Simulation summary

When Cl on O's site in BaPd(SO4)2 [C2/m] (site 4i at 0.36 0 0.03) is calculated with r²SCAN with HSE06 band edges, the number of unpaired electrons in the +1 charge state is 0.00, the number of unpaired electrons in the 0 charge state is 1 and the number of unpaired electrons in the -1 charge state is 0.00. We ran r²SCAN on the (110) surface of YBCO-124 (Ba2YCu4O8) (ending in CuO over O) and found that its azimuthally averaged tensile surface stress is 2.4 N/m.